* Na2GeBr3Cl (Amm2, #38): revTPSS (remark: doubtful: the cell and its end members may not have kept one structure) mixing energy relative to Na2GeBr4 and Na2GeCl4 in the Cmmm structure 5.649 meV atom⁻¹